Calculated properties

r2SCAN predicts that a self-supporting film (orientation (0001), thickness 1.93 nm) of Al3Ir in P6_3/mmc, hexagonal (15 atomic layers, both faces Al-terminated and cut 1.32 Å above the next Al/Ir layer, 300 K, current along [1-100]) (remark: not checked against measurements; magnetic here, unlike the bulk, perhaps spuriously) has a ballistic conductance divided by width (Gb/W) of 7.70 G₀/nm, a Sharvin conductance per unit area of 0.308 ×10¹⁵ S/m², a Sharvin conductance per unit area relative to the bulk value of 1.32, an electrical conductivity normalized to the bulk value for the same constant relaxation time of 1.54 and a ratio of majority-spin to total ballistic conductance of 64 %. ωB97X-D3(BJ) gives the transition state of the gas-phase protolysis Ru(CH3)Cp(CO)2 + CH3OH → Ru(CH3O)(CH3)(CO)2 + CpH (singlet path) an incipient H–C bond distance of 1.25 angstrom and a Mayer bond order of the incipient H···C bond of 0.65. harmonic transition-state theory on r²SCAN+rVV10//rev-vdW-DF2 predicts that the dissociation of adsorbed CH3CH(CH3)OH into adsorbed CH3CH(CH3)O and H on Br-precovered Mo(110) (5.3 Br atoms per nm²) (1.12 nm² cell) (remark: the same calculation in rev-vdW-DF2 missed its lab check on clean surfaces' barriers; the layer rearranges into a higher form than its reference, and a lower one may exist; may be too fast, as any rise to the separated fragments isn't counted) has a log10 of the forward rate constant in s⁻¹ at 200 °C of 9.9, a log10 of the forward rate constant in s⁻¹ at 300 °C of 10.5 and a log10 of the forward rate constant in s⁻¹ at 400 °C of 11.0. r2SCAN predicts that an O atom (bonded to 2 In and 1 Ga; 3.49 Å from the defect) at interstitial H (charge +1; as a hydroxyl; nearest metals Ga at 2.5 Å, Ga at 2.6 Å, Ga at 2.8 Å, Ga at 2.9 Å and In at 3.1 Å) in amorphous In-Ga oxide (In:Ga = 1:2) (remark: not checked against measurements; a learned potential made the glass; includes a lasting rearrangement of the glass; without the cell's charged background, about 0.2 eV higher per unit of positive charge; with the core hole its sign may differ) has an O 1s XPS binding energy shift (initial-state approximation) referenced to the mean of all O sites in the defect-free film of 0.01 eV and an initial-state chemical shift of the O 1s XPS binding energy from the same atom's defect-free value of -0.24 eV. r²SCAN+rVV10 predicts that the etch step (*Ge)SiI3 + H(g) → *Ge• + SiHI3(g) (H• breaking the last Si-Ge back bond, from the Si side) on Ge(111) surface with each topmost Ge atom bonded to one H atom (1.25 nm² cell) has a ZPE correction to the transition-state energy relative to the separated reactants of 0.17 eV, a zero-point vibrational energy (ZPVE) correction to the pre-reaction adsorption energy of 0.02 eV and a vibrational zero-point energy of the separated products relative to that of the separated reactants of 0.20 eV. rev-vdW-DF2 gives isolated K adatom on an unsupported 1T-SnSe2 monolayer (remark: depends on the cell's size; not checked against measurements) a formation energy for charge state q = 0, with μ_K from body-centered cubic K of -2.07 eV. r²SCAN with half a core hole gives an O atom (neighbours Ga at 1.82 Å (which has 4 O), Ga at 1.91 Å (5 O), Ga at 2.01 Å (6 O)) in a-Ga-Zn-O (cation ratio Ga:Zn = 5:1) (defect-free, quenched sample 7, 1 eV broadening, energy scale calibrated to ZnO's measured peak) (remark: such values missed their lab check; a learned potential made the glass) a photon energy at which the O K-edge absorption cross section first reaches 0.25 Mb of 533.00 eV, an intensity-weighted mean energy of the O K-edge absorption (528–548 eV) of 539.52 eV, an O K-edge XANES peak energy (peak 1 of 3) of 535.4 eV, an energy position of oxygen K-edge XANES peak 2 of 3 of 538.7 eV and an oxygen K-edge NEXAFS peak position (3rd peak out of 3) of 540.0 eV. r2SCAN gives a vacancy of Al next to interstitial H in zinc-blende AlAs in F-43m (charge -2, C3v symmetry, local vibrational mode: the highest of 2, mainly a stretch of As-H) a harmonic wavenumber of 2171 cm^-1, a vibrational wavenumber in the harmonic approximation using a cell with 64 sites and a single k point of 2178 cm^-1 and a harmonic frequency with the defect's H replaced by D of 1545 cm^-1.